Calculated properties

## gaseous FeI⁺, quintet, cation of: iron monoiodide
ωB97X-D3(BJ) results
Hirshfeld charge on Fe: 0.86 e
Hirshfeld charge on I: 0.14 e
spin population (Hirshfeld) of the iron atom: 3.67
spin population (Hirshfeld) of the iodine atom: 0.33

## gaseous FeCp, name: (cyclopentadienyl)iron
ωB97X-D3(BJ) results
remark: a ground state's spin is unsure
Hirshfeld charge on Fe: 0.16 e
total Hirshfeld charge of the cyclopentadienyl group: -0.16 e
spin population (Hirshfeld) of the iron atom: 4.64
Cp spin population (Hirshfeld): 0.36

## gaseous Fe(CO)3(NMe3), name: tricarbonyl(trimethylamine)iron
ωB97X-D3(BJ) results
Hirshfeld charge on Fe: -0.01 e
Hirshfeld charge q(CO) of each carbonyl ligand: -0.09 e
Hirshfeld charge on the trimethylamine ligand: 0.28 e
spin population (Hirshfeld) of the iron atom: 1.97
ρ<sub>spin</sub> per CO ligand (Hirshfeld): -0.02
Hirshfeld spin population on the trimethylamine ligand: 0.09

## gaseous Fe(CO)3(NH3)⁺, quartet, cation of: amminetricarbonyliron
ωB97X-D3(BJ) results
remark: a ground state's spin is unsure
Hirshfeld charge on Fe: 0.20 e
Hirshfeld charge q(CO) of each carbonyl ligand: 0.15 e
net Hirshfeld charge on coordinated NH₃: 0.34 e
spin population (Hirshfeld) of the iron atom: 2.78
ρ<sub>spin</sub> per CO ligand (Hirshfeld): 0.05
Hirshfeld spin population on coordinated ammonia: 0.06